Calculated properties

According to PBEsol on HSE06 geometries, interstitial H (charge -1; 8.4 Å into the Si from the interface; nearest its centre are H at 0.0 Å, Si at 1.7 Å and Si at 2.4 Å) in a stack of SiO2 on Si(110) (remark: atoms' shifts narrowly missed their lab check; one small model of the interface) has a change in initial-state Si 2p binding energy caused by the defect at one atom 1.7 Å from its centre of -0.45 eV, a change in initial-state Si 2p binding energy caused by the defect at one atom 2.4 Å from its centre of -0.33 eV, a mean initial-state Si 2p core-level shift (CLS) in binding energy due to the defect for 2 atoms at 2.5 Å from its centre of -0.32 eV, a mean initial-state Si 2p core-level shift (CLS) in binding energy due to the defect for 3 atoms at 2.6 Å from its centre of -0.44 eV, a change in initial-state Si 2p binding energy caused by the defect at one atom 2.8 Å from its centre of -0.26 eV and a mean initial-state Si 2p core-level shift (CLS) in binding energy due to the defect for 2 atoms at 2.9 Å from its centre of -0.27 eV. At the PBEsol on HSE06 geometries level, a Si dangling bond (backed by two Ge and one O) with added Cl (charge 0; 0.5 Å into the amorphous SiO2 from the Si0.75Ge0.25/SiO2 interface at the channel's lower face; nearest its centre are Si at 1.0 Å, Cl at 1.0 Å and O at 2.1 Å) in a stack of HfO2/SiO2 bilayer on (001)-oriented Si0.75Ge0.25 epitaxially strained to the Si lattice (remark: atoms' shifts narrowly missed their lab check; one small model of the interface; the alloy is an ordered stand-in) shows a change in initial-state Si 2p binding energy caused by the defect at one atom 3.7 Å from its centre of 0.01 eV, a change in initial-state O 1s binding energy caused by the defect at one atom 3.9 Å from its centre of -0.07 eV, a change in initial-state Si 2p binding energy caused by the defect at one atom 3.9 Å from its centre of 0.02 eV, a change in initial-state O 1s binding energy caused by the defect at one atom 4.0 Å from its centre of -0.01 eV, a change in initial-state Si 2p binding energy caused by the defect at one atom 4.2 Å from its centre of -0.06 eV and a change in initial-state O 1s binding energy caused by the defect at one atom 4.3 Å from its centre of 0.03 eV. At the PBEsol on HSE06 geometries level, a C vacancy (charge 0; 3.8 Å into the 4H-SiC from the interface at the Si face (0001) of 4H-SiC; nearest its centre are Si at 1.8 Å, Si at 1.9 Å and Si at 1.9 Å) in a stack of SiO2 on the polar faces of 4H-SiC (remark: atoms' shifts narrowly missed their lab check; one small model of the interface) shows a change in initial-state Si 2p binding energy caused by the defect at one atom 1.8 Å from its centre of 0.36 eV, a defect-induced chemical shift of the silicon 2p binding energy (initial state, one atom, lower-valued of 2 environments at 1.9 Å from the defect centre) of -0.11 eV, an initial-state ΔBE(Si 2p) due to the defect (avg. of 2 atoms, higher ΔBE of 2 site types 1.9 Å from defect center) of 0.22 eV, a change in initial-state C 1s binding energy caused by the defect at one atom 2.9 Å from its centre of 0.34 eV, a mean initial-state C 1s core-level shift (CLS) in binding energy due to the defect for 2 atoms at 3.0 Å from its centre of 0.40 eV and a defect-induced C 1s core-level binding energy shift (initial-state approximation, mean of 4 atoms at 3.1 Å from the defect centre, lower-valued of 2 groups there) of 0.06 eV. According to PBEsol on HSE06 geometries, a Si dangling bond (backed by two Si and one O) with added F (charge 0; 0.2 Å into the amorphous SiO2 from the Si/SiO2 interface at the channel's lower face; nearest its centre are F at 0.8 Å, Si at 0.8 Å and O at 2.0 Å) in a stack of HfO2/N-incorporated SiO2 on (001) silicon (remark: atoms' shifts narrowly missed their lab check; one small model of the interface) has a change in initial-state Si 2p binding energy caused by the defect at one atom 0.8 Å from its centre of 0.63 eV, a change in initial-state O 1s binding energy caused by the defect at one atom 2.0 Å from its centre of 0.12 eV, a mean initial-state Si 2p core-level shift (CLS) in binding energy due to the defect for 2 atoms at 2.7 Å from its centre of 0.00 eV, a change in initial-state Si 2p binding energy caused by the defect at one atom 3.6 Å from its centre of 0.06 eV, a change in initial-state O 1s binding energy caused by the defect at one atom 3.6 Å from its centre of -0.08 eV and a change in initial-state O 1s binding energy caused by the defect at one atom 3.8 Å from its centre of 0.00 eV.